First-principles data

the gas-phase protolysis Pt(CH3)3Cp + HI → Pt(CH3)3I + CpH was studied in transition-state theory with Eckart tunneling on PW6B95-D3(BJ)//ωB97X-D3(BJ) (remark: the same calculation in ωB97M-V missed its lab check on rates), where its base-10 logarithm of the limiting high-pressure rate constant k∞ in cm³ molecule⁻¹ s⁻¹ at 100 °C equals -24.0, its base-10 logarithm of the limiting high-pressure rate constant k∞ in cm³ molecule⁻¹ s⁻¹ at 200 °C equals -21.9, its base-10 logarithm of the limiting high-pressure rate constant k∞ in cm³ molecule⁻¹ s⁻¹ at 300 °C equals -20.5 and its base-10 logarithm of the limiting high-pressure rate constant k∞ in cm³ molecule⁻¹ s⁻¹ at 400 °C equals -19.6.
Within transition-state theory with Eckart tunneling on r2SCAN-D4//ωB97X-D3(BJ), the gas-phase ligand exchange TiCpCl3 + AlCl3 → TiCl4 + AlCpCl2 (remark: not checked against measurements) is found to have a base-10 logarithm of the limiting high-pressure rate constant k∞ in cm³ molecule⁻¹ s⁻¹ at 100 °C of -26.4, a base-10 logarithm of the limiting high-pressure rate constant k∞ in cm³ molecule⁻¹ s⁻¹ at 200 °C of -24.2, a base-10 logarithm of the limiting high-pressure rate constant k∞ in cm³ molecule⁻¹ s⁻¹ at 300 °C of -22.8 and a base-10 logarithm of the limiting high-pressure rate constant k∞ in cm³ molecule⁻¹ s⁻¹ at 400 °C of -21.8.
Within transition-state theory with Eckart tunneling on r2SCAN-D4//ωB97X-D3(BJ), the gas-phase protolysis Cu(acac)2 + HN(CH3)2 → Cu(N(CH3)2)(acac) + Hacac (Hacac: acetylacetone (enol), acac: acetylacetonate) (remark: the same calculation in ωB97M-V missed its lab check on rates) is found to have a base-10 logarithm of the limiting high-pressure rate constant k∞ in cm³ molecule⁻¹ s⁻¹ at 100 °C of -22.5, a base-10 logarithm of the limiting high-pressure rate constant k∞ in cm³ molecule⁻¹ s⁻¹ at 200 °C of -20.7, a base-10 logarithm of the limiting high-pressure rate constant k∞ in cm³ molecule⁻¹ s⁻¹ at 300 °C of -19.5 and a base-10 logarithm of the limiting high-pressure rate constant k∞ in cm³ molecule⁻¹ s⁻¹ at 400 °C of -18.6.
In(CH3)3 + GeH4 → InH(CH3)2 + GeH3CH3 (gas-phase ligand exchange) was studied in transition-state theory with Eckart tunneling on r2SCAN-D4//ωB97X-D3(BJ) (remark: not checked against measurements), where its base-10 logarithm of the limiting high-pressure rate constant k∞ in cm³ molecule⁻¹ s⁻¹ at 100 °C equals -32.7, its base-10 logarithm of the limiting high-pressure rate constant k∞ in cm³ molecule⁻¹ s⁻¹ at 200 °C equals -28.7, its base-10 logarithm of the limiting high-pressure rate constant k∞ in cm³ molecule⁻¹ s⁻¹ at 300 °C equals -26.1 and its base-10 logarithm of the limiting high-pressure rate constant k∞ in cm³ molecule⁻¹ s⁻¹ at 400 °C equals -24.2.
the gas-phase ligand exchange Ir(acac)(cod) + AlI3 → Ir(cod)I + Al(acac)I2 (acac: acetylacetonate, cod: 1,5-cyclooctadiene) was studied in transition-state theory with Eckart tunneling on PBE0-D3(BJ)//ωB97X-D3(BJ) (remark: not checked against measurements; overstated, as the saddle lies below the reactants; the pair may be trapped as a complex), where its base-10 logarithm of the limiting high-pressure rate constant k∞ in cm³ molecule⁻¹ s⁻¹ at 100 °C equals -9.8, its base-10 logarithm of the limiting high-pressure rate constant k∞ in cm³ molecule⁻¹ s⁻¹ at 200 °C equals -9.9, its base-10 logarithm of the limiting high-pressure rate constant k∞ in cm³ molecule⁻¹ s⁻¹ at 300 °C equals -10.6 and its base-10 logarithm of the limiting high-pressure rate constant k∞ in cm³ molecule⁻¹ s⁻¹ at 400 °C equals -11.5.
Within transition-state theory with Eckart tunneling on r2SCAN-D4//ωB97X-D3(BJ), the gas-phase ligand exchange Ti(CH3)2CpCl + Al(CH3)3 → Ti(CH3)3Cp + Al(CH3)2Cl (remark: not checked against measurements; overstated, as the saddle lies below the reactants) is found to have a base-10 logarithm of the limiting high-pressure rate constant k∞ in cm³ molecule⁻¹ s⁻¹ at 100 °C of -13.5, a base-10 logarithm of the limiting high-pressure rate constant k∞ in cm³ molecule⁻¹ s⁻¹ at 200 °C of -13.5, a base-10 logarithm of the limiting high-pressure rate constant k∞ in cm³ molecule⁻¹ s⁻¹ at 300 °C of -13.8 and a base-10 logarithm of the limiting high-pressure rate constant k∞ in cm³ molecule⁻¹ s⁻¹ at 400 °C of -14.1.
Within transition-state theory with Eckart tunneling on PBE0-D3(BJ)//ωB97X-D3(BJ), the gas-phase protolysis RhCp(CO)2 + CH3C(O)OH → Rh(CH3C(O)O)(CO)2 + CpH (remark: the same calculation in ωB97M-V missed its lab check on rates; part of the path wasn't followed, so the barrier may be higher) is found to have a base-10 logarithm of the limiting high-pressure rate constant k∞ in cm³ molecule⁻¹ s⁻¹ at 100 °C of -26.7, a base-10 logarithm of the limiting high-pressure rate constant k∞ in cm³ molecule⁻¹ s⁻¹ at 200 °C of -24.4, a base-10 logarithm of the limiting high-pressure rate constant k∞ in cm³ molecule⁻¹ s⁻¹ at 300 °C of -22.8 and a base-10 logarithm of the limiting high-pressure rate constant k∞ in cm³ molecule⁻¹ s⁻¹ at 400 °C of -21.6.
Within transition-state theory with Eckart tunneling on r2SCAN-D4//ωB97X-D3(BJ), the homogeneous gas-phase ligand metathesis RhCl3 + SiH3N(CH3)2 → Rh(N(CH3)2)Cl2 + SiH3Cl (remark: not checked against measurements; in ωB97M-V at 300 °C it's limited by collisions, so only an upper bound; a ground state's spin is unsure; part of the path wasn't followed, so the barrier may be higher; needs a change of spin, so may be far slower; overstated, as the saddle lies below the reactants) is found to have a decadic logarithm of the infinite-pressure rate coefficient in cm³ s⁻¹ molecule⁻¹ for the singlet route at 100 °C of -9.5, a decadic logarithm of the infinite-pressure rate coefficient in cm³ s⁻¹ molecule⁻¹ for the singlet route at 200 °C of -9.5, a decadic logarithm of the infinite-pressure rate coefficient in cm³ s⁻¹ molecule⁻¹ for the singlet route at 300 °C of -9.4 and a decadic logarithm of the infinite-pressure rate coefficient in cm³ s⁻¹ molecule⁻¹ for the singlet route at 400 °C of -9.4.